Within PBEsol, trigonal Al₂Zn₂CaGe₂ (space group P-3m1) is found to have a crystallographic density D_x of 4.36 g/cm^3, a formation energy ΔE_cp relative to the most competing phases of 42 meV per atom and a DOS at E_F of 0.12 per eV per atom.

Within r2SCANh, tetragonal NbNdO₄ (space group I4₁/amd) is found to have a crystallographic density D_x of 5.29 g/cm^3 and a formation energy ΔE_cp relative to the most competing phases of 96 meV per atom.